DFT results

According to Boltzmann equation in r²SCAN, RuY$_3$O$_6$ in R$\bar{3}$, No. 148 (remark: without scattering by spins) has a ratio of the lattice thermal conductivity in r2SCAN at 300 K in the best direction to that in the worst of 1.3, a lattice thermal conductivity in r2SCAN at 300 K in the worst direction of 6.23 W/(m K) and a mean lattice thermal conductivity at 300 K by the Boltzmann equation in r2SCAN of 7.64 W/(m K).